First-principles data

## trigonal In$_{2}$GaN$_{3}$ [P$\bar{3}$m1]
mBJ results
computed energy gap: 1.55 eV

## rocksalt NaCl, -1.6% axial strain in the [110] direction
HSE06@PBE results
computed energy gap: 6.47 eV
measured: unstrained NaCl (NaCl structure, Fm-3m): band gap = 8.5 eV (approximate value)

## w-BN [P63mc], at 4 GPa
PBE results
computed energy gap: 5.16 eV
measured: BN (hexagonal, P63/mmc) at ambient pressure: band gap = 6.4 eV (approximate)

## tetragonal AlBP$_{2}$ [P$\bar{4}$m2], +2% strain along [100], no Poisson relaxation
PBE0 results
computed energy gap: 2.11 eV